Simulation summary

## gas-phase reaction CHCCCH → CHCCC + H
r²SCAN-D4//PBE0-D3(BJ) results
enthalpy change for the reaction at 298 K: 523.0 kJ/mol

## silyl-transfer reaction SiCl(CH3)3 + Si2H6 → CH3SiCl(CH3)SiH3 + SiH3CH3 in the gas phase
ωB97M-V//ωB97X-D3(BJ) results
remark: not checked against measurements
molar reaction enthalpy ΔrH at T = 298 K: 15.8 kJ/mol
Gibbs free energy of the products relative to the reactants at 100 °C and 1 bar: 10.8 kJ/mol
Gibbs free energy of the products relative to the reactants at 200 °C and 1 bar: 9.8 kJ/mol
Gibbs free energy of the products relative to the reactants at 300 °C and 1 bar: 9.0 kJ/mol
Gibbs free energy of the products relative to the reactants at 400 °C and 1 bar: 8.2 kJ/mol